Computed values

Within SevenNet-0 (machine-learned potential), Co2Ru4NbMo in Pmm2 (remark: without LO-TO splitting) is found to have a top optical phonon of 198 cm⁻¹.
Within HSE06+D3(BJ), SbSe2 in P-3m1 (remark: doubtful: it includes the strain energy of another functional's geometry) is found to have an energy of formation of -0.14 eV per atom.
Within MACE-MPA-0+D3(BJ) (machine-learned potential), AuCN in R3m is found to have a volume of 19.1 Å³ per atom.
Within HISS, Mg3Co2Mn in P4/mmm (remark: doubtful: it relaxed to a cell whose proportions differ from the given one's by over 8%) is found to have a density of states within about 0.2 eV of the Fermi level of 0.268 states/eV per atom, a spin polarisation near the Fermi level of -18.57 % and a largest spin moment on one atom of 4.688 μB.